Formula  Symmetry  Case  Theory  Result
CrMnY2O6  P2_1/c, no. 14  -  r2SCAN+U  energy above hull 26 meV/atom; density 5.69 g/cm³
Pd2Ni2Ti2ZrAs4  Pm, no. 6  -  r²SCAN  energy of formation -0.77 eV/atom
MoCs2OS3  Pnma, no. 62  -  r2SCAN+rVV10  mean Bader basin volume (Cs) 36.7 Å³; mean Bader basin volume (Mo) 13.8 Å³; mean Bader basin volume (O) 20.5 Å³; mean Bader basin volume (S) 34.8 Å³
Pd2RhZr3  Cmmm, no. 65  -  r²SCAN  mean Bader basin volume (Zr) 14.4 Å³; mean Bader basin volume (Rh) 23.1 Å³; mean Bader basin volume (Pd) 21.8 Å³
CuSrSbOSe2  P2_1/m, no. 11  -  r2SCAN + SOC  valence spin splitting 0.00 meV; valence spin splitting coefficient α 0.00 eV Å; conduction spin splitting 0.00 meV; conduction spin splitting coefficient α 0.00 eV Å
Ca2TiIr3  P63/mmc  193Ir Mössbauer spectrum  r²SCAN  isomer shift against Ir metal (Ir) 1.48 mm/s
ScCoKCl6  C2, no. 5  -  r2SCAN+U+rVV10  energy above hull 13 meV/atom; density 2.47 g/cm³
CuRb2ClF3  Aea2, no. 41  -  r2SCAN shifted to the HSE06 gap  onset of direct absorption at 1 per μm 5.08 eV; computed onset above band gap 0.48 eV; onset of direct absorption at 10 per μm 5.08 eV; direct absorption at 589 nm 0.00 per μm; efficiency of an ideal solar cell 0.5 μm thick by direct absorption 0.0 %